We ran r²SCAN+rVV10 on PF3·2HF (space group P1) and found that its mass per unit volume is 2.16 g/cm^3, its formation energy with respect to competing phases is 70 meV per atom and its energy of cohesion is 3.66 eV per atom.
We ran G0W0@r²SCAN on TlBi (space group P4/mmm) and found that its τ_e at 2 eV (G₀W₀) is 11.9 fs, its electron inelastic mean free path λ at 2 eV in the G0W0 approximation is 12.6 nm, its electron inelastic mean free path λ at 5 eV in the G0W0 approximation is 2.1 nm, its hot-hole lifetime at 2 eV (G0W0) is 4.9 fs and its hot-hole inelastic mean free path λ_h at 2 eV from one-shot GW is 4.5 nm.
We ran r²SCAN on Sr3LaO4 (space group Pm-3m) and found that its absolute reflectance anisotropy between polarizations at 555 nm is 0 points.
When BiTh3Te2 (space group P-3m1) is calculated with r²SCAN+rVV10, the magnetic moment is 0.00 Bohr magnetons per atom.